Computed values

monoclinic In2Ga2AlP5 (Cm) / GGA-PBEsol / incompressibility 77 GPa
tetragonal BaMnCoAs2 (I-4m2) / SevenNet-l3i5 (machine-learned potential) / incompressibility 49 GPa
monoclinic Al4As2PSb (Pm) / PET-OMAD-S (machine-learned potential) / incompressibility 65 GPa
orthorhombic TaWMo2Si8 (Pmmm) / GGA-PBEsol / incompressibility 215 GPa